Simulation summary

antiperovskite Mn3NRh was studied in DFT (r2SCAN), where its maximum magnetic moment on an individual atom equals 3.17 Bohr magnetons, its magnetization equals 0.00 T, its magnitude of the spin polarization at the Fermi level equals 0.0 % and its energetic preference for ferromagnetism over the lowest-lying alternative ordering equals -192.6 meV per magnetic atom.